Simulation summary

GGA-PBEsol gives a neutral oxygen monovacancy in BaLaNO [Pmc2_1, orthorhombic] (32-atom simulation cell) (remark: doubtful) a computed largest Eg near the Fermi energy of 0.514 eV.
vdW-DF3-opt2 predicts that a neutral germanium self-interstitial in V10Ge7 (vanadium germanide) [P-31m, trigonal] (V-rich limit, 34-atom supercell) (remark: doubtful: it includes the strain energy of another functional's geometry) has an E_f of 1.61 eV.
PET-MAD-S 1.6 (machine-learned potential) predicts that Sn2Ag3AuIn2Bi2 [P3m1, trigonal] (remark: doubtful: the cell and its end members may not have kept one structure) has a ΔE_mix vs. P3m1 SnAu2InBi and P3m1 SnAg2InBi of 90.10 meV atom⁻¹.
SCAN+rVV10 gives RhAu2Zn5 [Fmmm] a near-Fermi-level density of states (DOS, window half-width ≈ 0.4 eV) of 0.267 states/eV per atom.
LDA predicts that Li2YO6I [R-3, rhombohedral] has a computed minimum direct energy gap of 3.190 eV.
rMS-RPBEl predicts that Cu substituting for Fe in LiFePO4 [Cmcm] (1 in 4) has a computed largest Eg near the Fermi energy of 0.545 eV and a computed E_gap (HOMO-LUMO) of 0.000 eV.
GGA-PBEsol predicts that Pt6Cu5As [Immm] has a bulk modulus B0 of 219 GPa.
SevenNet-l3i5 (machine-learned potential) gives a neutral tin monovacancy (7-fold site) in Ni-Sn compound Ni3Sn7 [Im-3m, cubic] (Sn-rich limit, 40-atom supercell) an E_f of -0.35 eV.
GGA-PBEsol predicts that a (010) slab of VHf2NbC4 (vanadium hafnium niobium carbide) [C2/m, monoclinic] (4.7 Å thick film) has a computed band gap of 0.00 eV.
AM05 predicts that Sn substituting for Bi in SrAgBiSe3 [P21/m] (1 in 4) (remark: doubtful: it includes the strain energy of another functional's geometry) has a substitution energy E_sub of 0.40 eV.
MACE-MPA-0 (machine-learned potential) predicts that La2Pd5PtGa [Cm] has a formation enthalpy of -0.86 eV/atom.
GGA-PBEsol predicts that neutral oxygen at an interstitial site in In5Ga3P8 (indium gallium phosphide) [Cm, monoclinic] (32-atom simulation cell) has a computed largest Eg near the Fermi energy of 0.946 eV and a computed E_gap (HOMO-LUMO) of 0.946 eV.